First-principles data

InGaP2 (P3m1), -0.8% biaxial strain in the (0001) plane / GFN1-xTB (tight binding) / strain energy: 1.395 meV per atom / mean in-plane normal stress in the tension-positive convention: -1.168 GPa
strontium stannate (Imma), biaxially strained by -4.5% in the (001) plane / revPBE+D3 / strain energy: 45.98 meV per atom / mean in-plane normal stress in the tension-positive convention: -12.71 GPa
PtZrS4, free-standing 2D crystal, uniaxial strain εxx = +1.6%, x ∥ shortest lattice vector / PBE / strain energy: 2.332 meV per atom / 2D uniaxial stress σ (positive in tension): 1.339 N/m
SnSe2O6 (Pa-3), uniaxial [001] strain of +1.5% / r²SCAN / strain energy: 0.265 meV per atom / σ_uniaxial (tensile > 0): 0.486 GPa
ordered Sn0.0625Ge0.0625Si0.875 (P-42m), uniaxial [100] strain of -1.5% / PBEsol / strain energy: 1.622 meV per atom / σ_uniaxial (tensile > 0): -1.615 GPa
NiCo3Si8 (C2/m), biaxially strained by +1.6% in the (100) plane / GFN1-xTB (tight binding) / strain energy: 4.940 meV per atom / mean in-plane normal stress in the tension-positive convention: 3.341 GPa
Zn5CdS5Se (P3m1), biaxially strained by -1.6% in the (10-10) plane / Stillinger-Weber (force field) / strain energy: 4.640 meV per atom / mean in-plane normal stress in the tension-positive convention: -2.264 GPa
gallium(II) sulfide (R-3m), biaxially strained by +1.2% in the (0001) plane / r²SCAN+rVV10 / strain energy: 2.796 meV per atom / mean in-plane normal stress in the tension-positive convention: 1.683 GPa
MgGeN2 (R-3m), -0.8% uniaxial strain along [0001] / PBE / strain energy: 0.857 meV per atom / σ_uniaxial (tensile > 0): -3.304 GPa
PbSi5C6 (P3m1), biaxially strained by -3.6% in the (0001) plane / PET-OMat-S (machine-learned potential) / strain energy: 45.01 meV per atom / mean in-plane normal stress in the tension-positive convention: -18.52 GPa
Sc2YN3 (P-3m1), +0.5% biaxial strain in the (0001) plane / PET-OMat-S (machine-learned potential) / strain energy: 0.787 meV per atom / mean in-plane normal stress in the tension-positive convention: 2.010 GPa
GeSe, sheet, +2.25% biaxial strain in its plane / PET-OMat-S (machine-learned potential) (remark: doubtful: it relaxed to a cell whose proportions differ from the given one's by over 8%) / strain energy: 4.935 meV per atom / mean in-plane stress (σxx + σyy)/2 (negative in compression): 0.639 N/m
AlGaSc2O6 (Cm), uniaxial [010] strain of -2% / r²SCAN+D3(BJ)-ATM / strain energy: 4.277 meV per atom / σ_uniaxial (tensile > 0): -6.369 GPa
InYSc2O6 (R3), biaxially strained by +1% in the (0001) plane / LDA / strain energy: 2.424 meV per atom / mean in-plane normal stress in the tension-positive convention: 3.470 GPa
ordered Hf0.5Ti0.5S2 (P-3m1), biaxially strained by -1% in the (0001) plane / PET-OMat-S+D3(BJ) (machine-learned potential) / strain energy: 1.941 meV per atom / mean in-plane normal stress in the tension-positive convention: -1.586 GPa
AlGa3InSb5 (R3m), biaxially strained by +1% in the (0001) plane / PBE / strain energy: 1.725 meV per atom / mean in-plane normal stress in the tension-positive convention: 0.927 GPa